Computed values

| crystal | symmetry | case | expt. | theory | remark | EPC constant λ | average distance an electron travels between collisions at room temperature [nm] |
|---|---|---|---|---|---|---|---|
| TaCu | Cmcm | - | - | r2SCAN meta-GGA | - | 0.863 | 2.808 |
| Ti2LiAl3 | Cmmm | - | - | r2SCAN meta-GGA | - | 0.194 | 10.69 |
| TiP-type ZrAs | P63/mmc | +1.8% shear strain between [11-20] and [0001] | - | DFT (PBEsol) | - | 0.212 | 9.572 |
| TiNiSi2 | Pmn21 | - | - | DFT (PBEsol) | - | 0.259 | 6.114 |
| C54 TiSi2 | Fddd | -1% biaxial strain in the (010) plane | - | r2SCAN meta-GGA | - | 0.290 | 12.75 |
| hcp Mg | P63/mmc | -3.6% uniaxial strain along [11-20] | unstrained Mg (P63/mmc): electron–phonon coupling constant = 0.35 (recommended thermodynamic lambda) | DFT (PBEsol) | - | 0.236 | 26.70 |
| Sc2TiN3 | Immm | - | - | DFT (PBEsol) | - | 0.368 | 9.069 |
| BaSrTa2O6 | P4/mmm | strained +3.6% in shear between [001] and [110] | - | r2SCAN meta-GGA | - | 0.237 | 15.30 |
| VNb3 | Fm-3m | on the lattice of TiNb3 | - | r2SCAN meta-GGA | doubtful | 2.094 | 1.361 |
| ZrTiB4 | Immm | - | - | DFT (PBEsol) | - | 0.108 | 42.31 |
| AgAl7 | P2/m | - | - | r2SCAN meta-GGA | - | 0.411 | 14.81 |
| Ir2NiAgAl4 | Cmmm | - | - | r2SCAN meta-GGA | - | 0.344 | 10.43 |